DFT results

## Pt9GaSn2 (space group P4/mmm, No. 123)
r2SCAN results
electric field gradient Vzz at Ga: -0.85 ×10²¹ V/m²
EFG asymmetry (Ga): 0.00
modulus of the gallium nuclear quadrupole coupling e²Qq/h: 3.49 MHz
maximum gallium nuclear quadrupole resonance (NQR) frequency: 1.75 MHz
electric field gradient Vzz at Sn: 1.17 ×10²¹ V/m²
EFG asymmetry (Sn): 0.00